First-principles data

crystal, symmetry, method, remark, net magnetization [μ_B/atom]
triclinic IrLi12Pa3Se16, P1, DFT-r2SCAN, the magnetic order is undecided, 0.06
Ga8CrV7O24, P-3m1, r²SCAN+U, the magnetic order is undecided, 0.42